Simulation summary

zinc-blende SiGe [F-43m], (110) surface, 7.9 Å film, hydrogen-capped by SevenNet-l3i5 (machine-learned potential) → surface formation energy with respect to the bulk and H2 molecules 0.280 J m⁻²
hexagonal-diamond Ge [P63/mmc], (10-11) surface, 17.1 Å film, hydrogen-capped by PBE → surface formation energy with respect to the bulk and H2 molecules 0.406 J m⁻²
Si, (0 0 1) facet, hydrogen-terminated film, 9.5 Å thick by PBEsol → surface formation energy with respect to the bulk and H2 molecules 0.461 J m⁻²
SnSi3 [P2/m], (100) surface, 22.8 Å film, hydrogen-capped by LDA (remark: doubtful: it includes the strain energy of another functional's geometry) → surface formation energy with respect to the bulk and H2 molecules 0.142 J m⁻²
3C-SiC, (1 1 0) facet, hydrogen-terminated film, 4.6 Å thick by r2SCAN+D3(BJ) (remark: doubtful: it includes the strain energy of another functional's geometry) → surface formation energy with respect to the bulk and H2 molecules 0.118 J m⁻²
orthorhombic Ge1 Si3 Sn2 [#44], (1 0 0) facet, hydrogen-terminated film, 4.1 Å thick by PET-OMat-S (machine-learned potential) → surface formation energy with respect to the bulk and H2 molecules 0.143 J m⁻²
diamond (C), (1 1 1) facet, hydrogen-terminated film, 6.2 Å thick by PET-MAD-S 1.6 (machine-learned potential) → surface formation energy with respect to the bulk and H2 molecules -0.771 J m⁻²
trigonal Ge3 Si1 Sn2 [#156], (11-20) facet, hydrogen-terminated film, 8.5 Å thick by PET-OMAD-S (machine-learned potential) → surface formation energy with respect to the bulk and H2 molecules 0.281 J m⁻²
rhombohedral ordered Sn0.5Ge0.25Si0.25 [#160], (11-20) facet, hydrogen-terminated film, 6.3 Å thick by PET-OMat-S (machine-learned potential) → surface formation energy with respect to the bulk and H2 molecules 0.104 J m⁻²
zinc-blende Sn0.5Ge0.5, (1 1 0) facet, hydrogen-terminated film, 4.3 Å thick by PBEsol → surface formation energy with respect to the bulk and H2 molecules 0.412 J m⁻²